Computed values

Crystal & Symmetry & System & Functional & Remark & Result & experiment \\
\hline
ZnGeN$_{2}$ (zinc germanium dinitride) & P$\bar{6}$m2 & - & PBE+D3(BJ) & - & formation enthalpy 0.66 eV/atom & - \\
SrBi2Ta2O9 & I4/mmm & at 2 GPa & PBEsol & - & conduction-band effective mass 0.41 mₑ & - \\
AgCuMn2Sb2 & P-4m2 & +1.5% biaxial strain in the (001) plane & PBEsol & - & computed E$_{gap}$ 0.00 eV & - \\
beta-tritin tetranitride & P6$_{3}$/m & - & SevenNet-l3i5 (machine-learned potential) & - & lowest zone-centre optic mode frequency (negative when imaginary) 57.18 cm^-1 & - \\
HgMnSeTe & P3m1 & - & MACE-MPA-0 (machine-learned potential) & - & mean atomic volume 31.5 Å³/atom & - \\
Ag$_{2}$Hg & I4/mmm & - & PET-OMAD-S (machine-learned potential) & - & isotropic shear modulus μ (Hill approximation) 21.46 GPa; Young's modulus E in the Hill approximation 59.73 GPa; structural energy difference relative to the P6/mmm form -67.03 meV/atom; Poisson's ratio (Hill) 0.391; polycrystalline longitudinal sound velocity 3.062 km s⁻¹; transverse elastic wave velocity in the polycrystal 1.294 km s⁻¹ & - \\
WTe$_{2}$ (tungsten(IV) telluride) & - & two-dimensional crystal, +2% in-plane uniaxial strain perpendicular to the shortest lattice vector & PBEsol & - & N(E) within ~0.2 eV of E$_{F}$ 0.192 states/eV per atom & - \\
As$_{2}$Ga$_{2}$InSb & I$\bar{4}$m2 & - & PBEsol & - & isotropic shear modulus μ (Hill approximation) 31.65 GPa; Young's modulus E in the Hill approximation 80.25 GPa; single-crystal elastic constant C11 104.3 GPa; single-crystal elastic constant C12 24.74 GPa; single-crystal elastic constant C13 43.02 GPa; single-crystal elastic constant C33 87.80 GPa & - \\
CuTi & P$\bar{6}$m2 & - & MACE-MPA-0 (machine-learned potential) & without LO-TO splitting & top zone-centre optical mode 226 cm^-1 & - \\
face-centered cubic elemental erbium & - & - & PBEsol & - & a-axis length 4.949 Å; ρ 9.164 g cm⁻³; avg. NN distance r$_{NN}$ 3.500 Å & Er (hcp, P63/mmc): density 9.05 g/cm³ (293 K) \\
CLi$_{4}$O$_{6}$Sn & C2 & at p = 16 GPa & PET-OMat-S (machine-learned potential) & - & mean atomic volume 9.1 Å³/atom & - \\
Ru4BiP & P4mm & - & PET-OMat-S (machine-learned potential) & - & formation enthalpy 0.25 eV/atom & - \\